DFT results

Crystal, Space group, System, Theory, Remark, Result
BaNd2CuO5, P4/mbm, at 300 K, r²SCAN, -, lattice thermal conductivity 3.8 W/(m K); isotopically pure lattice thermal conductivity 3.8 W/(m K); lattice thermal conductivity in 100 nm grains 2.9 W/(m K); lattice thermal diffusivity 1.6 mm²/s; isochoric heat capacity 2.41 MJ/(m³ K); heat capacity weighted anharmonic linewidth percent of frequency 2.6
tetragonal PdNa₂H₂, "I4/mmm, No. 139", hole carriers, r2SCAN+SOC, "The undoped crystal's own electrons and holes change the coefficient by 10 μV/K or more up to 10²⁰ per cm³ at 300 K, up to 10²¹ at 600 K and up to 10²¹ at 900 K, and the second set's often at heavier doping and lower temperature too. Those values, of which some even have their sign reversed, hang on the overlap, and on giving electrons and holes the same relaxation time. r2SCAN can close a real gap. HSE06 gives these bands no gap", Seebeck coefficient at 900 K (doping 1e+18 per cm³) -55 μV/K; Seebeck coefficient at 900 K (doping 1e+19 per cm³) -55 μV/K; Seebeck coefficient at 900 K (doping 1e+20 per cm³) -53 μV/K; Seebeck coefficient at 900 K (doping 1e+21 per cm³) 20 μV/K
orthorhombic V₂ZnS₄, "Ima2, No. 46", -, r²SCAN, -, isochoric specific heat at 298 K 0.523 J/(g K)
Cu3Sn, P63/mmc, -, r²SCAN, -, plasma energy 7.4 eV; root mean square Fermi speed 1.08 ×10⁶ m/s; states of both spins at Fermi level 0.25 per eV per atom; electron phonon coupling lambda 0.31; transport electron phonon coupling 0.33; phonon energy below which half of the transport coupling lies 12 meV
monoclinic Pt₃Sr₂O₈, "C2/m, No. 12", -, r2SCAN+SOC, "The undoped crystal's own electrons and holes change the coefficient by 10 μV/K or more up to 10¹⁸ per cm³ at 900 K, and the second set's often at heavier doping and lower temperature too. Those values hang on the gap, and on giving electrons and holes the same relaxation time. r2SCAN usually makes a gap too narrow. HSE06 gives these bands a gap of 2.90 eV", "undoped Seebeck coefficient (best conducting, 900 K) -513 μV/K; undoped Seebeck coefficient (second, 900 K) 50 μV/K; undoped Seebeck coefficient (third, 900 K) -55 μV/K"
rhombohedral Ni₃MgF₈, "R-3m, No. 166", -, r2SCAN+U+rVV10, -, mean on site force constant (Mg) 187 N/m; mean on site force constant (Ni) 241 N/m; mean on site force constant (F) 133 N/m
MgGeAs2, I-42d, holes, r2SCAN+SOC, -, highest power factor over relaxation time (300 K) 8.8 ×10¹⁰ W/(m K² s); highest power factor over relaxation time (600 K) 29 ×10¹⁰ W/(m K² s); highest power factor over relaxation time (900 K) 49 ×10¹⁰ W/(m K² s)
CdAl4Sb4S, R3m, -, r²SCAN, -, powder d 44.2 pm/V; largest d with pump and harmonic polarised alike 64.8 pm/V; Miller ratio 0.080 pm/V
orthorhombic Ir₂NbScSb₂, "Pmn2₁, No. 31", -, r2SCAN+SOC, "The undoped crystal's own electrons and holes change the coefficient by 10 μV/K or more up to 10¹⁸ per cm³ at 600 K and up to 10¹⁹ at 900 K, and the second set's often at heavier doping and lower temperature too. Those values, of which some even have their sign reversed, hang on the gap, and on giving electrons and holes the same relaxation time. HSE06 gives these bands a gap of 0.94 eV", undoped carriers of each sign (300 K) 6.8e+14 per cm³; undoped carriers of each sign (600 K) 4.2e+17 per cm³; undoped carriers of each sign (900 K) 4.8e+18 per cm³
SrAl2(PO4)2F2, P212121, at 600 K, r²SCAN, -, lattice thermal conductivity (a) 2.8 W/(m K); lattice thermal conductivity (b) 1.5 W/(m K); lattice thermal conductivity (c) 1.5 W/(m K)
orthorhombic RbOH, "Cmc2₁, No. 36", -, r²SCAN, -, electronic permittivity 2.47; ionic permittivity 6.08; refractive index 1.57; birefringence 0.006; reflectance below the gap 0.050; electronic polarisability 3.71 Å³ per formula unit
monoclinic Cu₂Sr₄O₇, "P2₁/c, No. 14", free carriers (electrons), r2SCAN+SOC, "The undoped crystal's own electrons and holes change the coefficient by 10 μV/K or more up to 10¹⁹ per cm³ at 900 K, and the second set's often at heavier doping and lower temperature too. Those values hang on the gap, and on giving electrons and holes the same relaxation time. r2SCAN usually makes a gap too narrow. HSE06 gives these bands a gap of 2.18 eV", Seebeck coefficient at 300 K (doping 1e+18 per cm³) -678 μV/K; Seebeck coefficient at 300 K (doping 1e+19 per cm³) -480 μV/K; Seebeck coefficient at 300 K (doping 1e+20 per cm³) -283 μV/K; Seebeck coefficient at 300 K (doping 1e+21 per cm³) -101 μV/K